Q: What does ωB97X-D3(BJ) give for the gas-phase ligand exchange Co(Me-amd)2 + Zn(C2H5)2 → Co(Me-amd)(C2H5) + Zn(Me-amd)(C2H5) (Me-amd: N,N'-dimethylacetamidinate)?
A: The r(Co–N) of the reacting bond in the first reactant is 2.03 Å, the first-reactant Mayer bond order for the Co–N bond that undergoes reaction is 1.08, the Hirshfeld charge q_Co in reactant 1 is 0.37 e, the separation between the Zn and C atoms of the second reactant's reacting bond is 1.96 Å, the Zn-C Mayer BO (reacting bond, reactant 2) is 0.97 and the Hirshfeld charge at the Zn center of the second reactant is 0.48 e.